DFT results

bare (111)-oriented gold surface, ordered monolayer of the carboxylic acid C7H5F9O2 (R-COOH → RCOO* + ½ H2, R = 1H,1H,2H,2H-perfluorohexyl), packing density 2.75 molecules/nm², 1 per supercell by optB88-vdW on rev-vdW-DF2 geometries (remark: not checked against measurements; without the herringbone reconstruction) -> reaction energy per molecule (from the uncoated surface and the gas, negative if favourable) -0.41 eV
amorphous In-Ga-Zn oxide (In:Ga:Zn = 2:1:2), Zn atom (bonded to 4 O; 2.36 Å from the defect) at an O vacancy holding two H (charge 0; as two H on metals; the missing O was bonded to 3 In and 1 Zn; nearest metals In at 2.0 Å, Zn at 2.1 Å, In at 2.2 Å, In at 2.3 Å and Zn at 3.6 Å) by r²SCAN (remark: such values missed their lab check; a learned potential made the glass) -> quadrupole coupling C_Q of ⁶⁷Zn -22.7 MHz, field-gradient asymmetry η 0.62